{"compound": "Ga3B2As5", "space_group": "R3m", "method": "PBEsol", "lowest optical phonon at the zone centre (negative if imaginary) [cm⁻¹]": 47.53}
{"compound": "Si2SeS2", "space_group": "Cc", "method": "LDA+SOC", "hole mass (harmonic mean over directions) [m_e]": 1.017}
{"compound": "Ni2TaSi2", "space_group": "I4/mmm", "method": "HSE06", "volume [Å³ per atom]": 12.6}
{"compound": "Ba4SeS2Te", "space_group": "Pmmm", "system": "+1.5% uniaxial strain along [001], other dimensions held", "method": "r2SCAN", "remark": "without LO-TO splitting", "top optical phonon [cm⁻¹]": 191}